Calculated properties

[r²SCAN] Ti5ZnAl3 [P63/mcm, no. 193]: mean atoms-in-molecules (AIM) basin volume for Ti = 13.0 Å3, mean atoms-in-molecules (AIM) basin volume for Zn = 17.4 Å3, mean atoms-in-molecules (AIM) basin volume for Al = 21.0 Å3
[r²SCAN] Ba2Mo15Se19 [R-3c]: mean atoms-in-molecules (AIM) basin volume for Ba = 29.6 Å3, mean atoms-in-molecules (AIM) basin volume for Mo = 14.1 Å3, mean atoms-in-molecules (AIM) basin volume for Se = 29.1 Å3
[r²SCAN] TiMo2Ge6 [C222]: mean atoms-in-molecules (AIM) basin volume for Ti = 10.2 Å3, mean atoms-in-molecules (AIM) basin volume for Mo = 15.5 Å3, mean atoms-in-molecules (AIM) basin volume for Ge = 16.0 Å3
[r²SCAN] Sc3PuS6 [P21/m, no. 11]: mean atoms-in-molecules (AIM) basin volume for Sc = 10.2 Å3, mean atoms-in-molecules (AIM) basin volume for Pu = 19.3 Å3, mean atoms-in-molecules (AIM) basin volume for S = 26.0 Å3
[r²SCAN] Pd2Ag6Au3 [P-1, no. 2]: mean atoms-in-molecules (AIM) basin volume for Pd = 16.5 Å3, mean atoms-in-molecules (AIM) basin volume for Ag = 16.0 Å3, mean atoms-in-molecules (AIM) basin volume for Au = 18.7 Å3
[r²SCAN] AgZn5Al6 [Cmmm]: mean atoms-in-molecules (AIM) basin volume for Ag = 20.8 Å3, mean atoms-in-molecules (AIM) basin volume for Zn = 16.5 Å3, mean atoms-in-molecules (AIM) basin volume for Al = 13.9 Å3
[r2SCAN+rVV10] Y2In3SnTe6 [C2/m]: mean atoms-in-molecules (AIM) basin volume for Y = 16.7 Å3, mean atoms-in-molecules (AIM) basin volume for In = 26.8 Å3, mean atoms-in-molecules (AIM) basin volume for Sn = 25.9 Å3, mean atoms-in-molecules (AIM) basin volume for Te = 41.2 Å3
[r²SCAN] Mn6RuIr [P4/m]: mean atoms-in-molecules (AIM) basin volume for Mn = 11.8 Å3, mean atoms-in-molecules (AIM) basin volume for Ru = 18.7 Å3, mean atoms-in-molecules (AIM) basin volume for Ir = 21.0 Å3
[r²SCAN] LaHfTiIr2 [I-4m2, no. 119]: mean atoms-in-molecules (AIM) basin volume for La = 22.3 Å3, mean atoms-in-molecules (AIM) basin volume for Hf = 14.8 Å3, mean atoms-in-molecules (AIM) basin volume for Ti = 11.2 Å3, mean atoms-in-molecules (AIM) basin volume for Ir = 29.0 Å3
[r²SCAN] Mn2FeRh9 [P4/mmm, no. 123]: mean atoms-in-molecules (AIM) basin volume for Mn = 9.8 Å3, mean atoms-in-molecules (AIM) basin volume for Fe = 9.8 Å3, mean atoms-in-molecules (AIM) basin volume for Rh = 14.9 Å3
[r²SCAN] LaPd2 [P6/mmm, no. 191]: mean atoms-in-molecules (AIM) basin volume for La = 21.6 Å3, mean atoms-in-molecules (AIM) basin volume for Pd = 23.0 Å3
[r²SCAN] Mg8PdSn2 [Immm, no. 71]: mean atoms-in-molecules (AIM) basin volume for Mg = 8.4 Å3, mean atoms-in-molecules (AIM) basin volume for Pd = 59.8 Å3, mean atoms-in-molecules (AIM) basin volume for Sn = 55.1 Å3